crystal & symmetry & system & functional & remark & result \\
\hline
Cu$_{2}$Ga$_{2}$TeS$_{3}$ & C2 & - & PET-MAD-S 1.6 (machine-learned potential) & - & E$_{f}$ -0.6 eV per atom \\
Ag$_{4}$SrPbO$_{4}$ & C2 & - & AM05 & doubtful: the cell and its end members may not have kept one structure & ΔH$_{mix}$ relative to Ag$_{2}$PbO$_{2}$ (C2/c) and Ag$_{2}$SrO$_{2}$ (C2/c) -1.143 meV per atom \\
LaLuCu2O2S2 & P4mm & - & mTASK & - & computed energy gap 2.6 eV \\
Rb$_{3}$Sc$_{2}$AlSb$_{3}$H$_{3}$ & R3 & - & HISS+SOC & - & computed energy gap 2.4 eV \\
RbNaZn$_{2}$P$_{2}$ & P-3m1 & - & SevenNet-0 (machine-learned potential) & - & bulk modulus K 37 GPa \\
NaLuS2 & R-3m & +1.5% biaxial strain in the (0001) plane & r2SCAN meta-GGA & without LO-TO splitting & highest phonon wavenumber at q = 0 (without LO–TO splitting) 282 cm^-1 \\
TaWSe$_{3}$S & Pm & -0.75% equibiaxial strain in (001) & r2SCAN+D3(BJ) & without LO-TO splitting & highest phonon wavenumber at q = 0 (without LO–TO splitting) 371 cm^-1 \\
Ga1 P1 S2 Se2 & C2 & same cell size and shape as InPS$_2$Se$_2$ & r2SCAN meta-GGA & - & frequency of the lowest Γ-point optical mode (negative values denote imaginary frequencies) 57.00 cm^-1; mean high-frequency relative permittivity 5.371; directionally averaged long-wavelength refractive index 2.317 \\
Ti2S3Te & Pmn21 & - & r2SCAN+rVV10 & - & volume 22 Å³ per atom \\
RbKAuAs & P2$_{1}$/m & - & DFT (PBEsol) & - & frequency of the lowest Γ-point optical mode (negative values denote imaginary frequencies) 43.56 cm^-1 \\
LaCuAl$_{5}$ & P4/mmm & - & r2SCAN meta-GGA & - & E$_{f}$ -0.2 eV per atom \\
Li3SbTe4 & I-42m & - & r2SCAN+D3(BJ)-ATM & - & volume 32 Å³ per atom \\
lutetium pyrogermanate & C2/m & - & r2SCAN meta-GGA & - & average distance from Lu to its 6 nearest neighbors 2.227 Å \\
MgCd$_{2}$Hg$_{2}$Se$_{5}$ & I-4m2 & -2.4% uniaxial strain parallel to [110] & r2SCAN meta-GGA & - & strain energy 1.182 meV per atom; uniaxial stress (tension positive) -0.530 GPa \\
Rb$_{3}$LaCl$_{6}$ & R-3 & - & WC & - & bulk modulus K 15 GPa \\
LaZnPO & R-3m & - & r2SCAN meta-GGA & - & volume 18 Å³ per atom \\